DFT results

1. alpha-Ge, substitutional strontium impurity (SrGe), relaxed off-site Sr, interstitial–vacancy-like configuration, defect charge -2: r2SCAN meta-GGA (remark: rough, as an atom is too loosely held to be harmonic) k_stretch(Sr–Ge) for the 3 nearest Ge neighbouring Sr or its starting site 4.5 eV/Å², k_stretch(Sr–Ge) for the 4th closest Ge to Sr among those adjacent to it or to its initial site 4.1 eV/Å²